Computed values

According to PBEsol ΔSCF on r²SCAN geometries, the H_i–Se_S pair in 2H-molybdenum(IV) sulfide (P6_3/mmc) (2H polytype, at the measured lattice, charge +1, atom: Se with 3 Mo at 2.53 Å and 7 S at 3.08 to 3.20 Å, part of the defect) (remark: such values missed their lab check, which had only other elements) has a core-level Se 3d binding-energy shift (relative to Se on S's site at charge 0) of 0.41 eV.
At the rev-vdW-DF2 level, CHCHO(ads) → C2H2(ads) + O(ads) on the Rh(100) surface shows a C-O distance in the transition state (breaking bond) of 1.94 Å, a magnitude of the transition state's imaginary frequency (rigid slab) of 421 cm-1, a net Bader charge on the adsorbate in the transition state of -0.84 e and a zero-point correction to the forward barrier of -0.08 eV.
According to RPBE//rev-vdW-DF2, the reaction Pt(CH3)2(cod)* + O* → Pt(CH2)(CH3)(cod)* + OH* on Pt(111) (cod: 1,5-cyclooctadiene) (remark: this method puts whole depositions too far uphill; an adsorbate's ring lies on the surface, and has nearly left its metal) has a reaction energy (each species adsorbed separately) of 0.01 eV.
According to PBEsol ΔSCF on r²SCAN+rVV10 geometries, a B atom (in BCl2; bonded to 2 Cl, and to 2 O of the surface) of reacted BCl3 (split into BCl2 (on O) and Cl (on Al)) on hydroxylated α-Al2O3(0001) (5.1 terminal OH/nm², 5.1 bridging OH/nm²) (adsorbed at an areal density of 0.73/nm²) (remark: its lab check passed, but had no case like this; other products may be lower) has a core-level B 1s binding energy (from the vacuum level of the adsorbate-free surface, calibrated to one measured line) of 198.79 eV.
According to HISS, the V_O–N_O pair in beta-gallia (4-fold Ga-coordinated O site (mean distance 2.01 Å) and 3-fold Ga-coordinated O site (mean distance 1.87 Å), total magnetic moment 1 μB for q = 0 and 0 μB for q = -1, metastable configuration for q = 0) (remark: one charge is never the lowest (negative U); the host also self-traps holes; such values missed their lab check) has an emission width at 0 K (hole capture at charge -1) of 0.53 eV.
According to RPBE ΔSCF on r²SCAN+rVV10 geometries, an N atom (bonded to 2 C and Zr) of intact adsorbed Zr(NEtMe)4 on pristine ruthenium (0001) substrate (adsorbed at an areal density of 0.63/nm²) (remark: its lab check passed, but had no case like this; the hole is probably overscreened in this small cell; a charge-transfer final state, so the main line may lie higher) has a core-level N 1s binding energy (from the Fermi level, calibrated to one measured line) of 397.76 eV.
At the DFT (r2SCAN) level, N substituting for O near the a-Al2O3/a-InGaZnO4 interface (2.7 Å into the amorphous InGaZnO4 from interface 2, at a site bonded to 1 Ga + 2 In + 1 Zn, Fermi level at the VBM of amorphous InGaZnO4, against N2 molecules and O2 molecules) (remark: one site in one model; a nearby site is lower; a lower state of another sort isn't counted; includes a wider rearrangement of the stack; an unsure charge correction; not checked against measurements) shows a formation energy (charge +3) of 1.16 eV.
At the DFT (r2SCAN) level, orthorhombic hafnium dioxide (Pca2_1) (polar orthorhombic cell, lattice parameters b < c < a, shear along [100] on (001), other stresses fully relaxed) (remark: past the peak, where the crystal may have given way) shows a true shear stress (at 7.9% shear strain) of 5.30 GPa.
According to a mean-field microkinetic model on rev-vdW-DF2 (worse than guessing on published processes), Co growth on Co(0001) by thermal ALD with Co(iPr-amd)2 and O3 pulses, in that order (doses: 10 Pa for 2 s then 100 Pa for 10 s, with 5 s purges, iPr-amd: N,N'-diisopropylacetamidinate) (remark: this model missed its lab check; the growth of metal is probably false, as such processes give oxides; may miss an oxide, with no Hubbard U; the precursor already loosens a ligand as it lands; the model has no sink for the precursor's carbon, so any that stays limits growth; no sign that the precursor is stable; saturation is unsure, as dense layers rebuild the surface; rests on which adsorbates are assumed to crowd each other; the precursor may go on decomposing, so the real window may end far lower; the film may be impure) has a highest temperature of the ALD window (scanned from 50 to 400 °C) of 400 °C.
At the dielectric-dependent range-separated hybrid r²SCAN level, an adatom of Al on free-standing monolayer SnO (remark: the same atoms are lower as another defect; such values missed their lab check) shows a transition level above valence band (+1/0) of 1.99 eV, a transition level below conduction band (+1/0) of 3.63 eV, a transition level relative to the vacuum level (+1/0) of -5.06 eV, a transition level above valence band (0/-1) of 3.68 eV, a transition level below conduction band (0/-1) of 1.94 eV and a transition level relative to the vacuum level (0/-1) of -3.38 eV.
According to LAK on r²SCAN geometries, a Zn atom (neighbours O at 1.89 and 1.89 Å; H at 1.60 Å; nearest metal Zn at 2.81 Å; 1.6 Å from the defect) at an O vacancy holding two H (charge 0; as two H on metals; the missing O was bonded to 2 In and 2 Zn; nearest metals Zn at 1.9 Å, In at 2.2 Å, In at 2.5 Å, Zn at 2.7 Å and Zn at 3.6 Å) in amorphous In-Zn oxide (In:Zn = 1:5) (remark: such values missed their lab check; a learned potential made the glass) has a quadrupole coupling C_Q of ⁶⁷Zn of 55.5 MHz and a field-gradient asymmetry η of 0.27.
According to r²SCAN+rVV10, the removal of one surface atom as SiCl(g) on HCl-covered 4H-SiC(11-20) (3.7 HCl per nm², starting from the bare surface) (1.07 nm^2 surface supercell) (remark: not checked against measurements; an upper bound) has a removal energy (at the easiest site found, with any ligands taken from the surface) of 9.26 eV.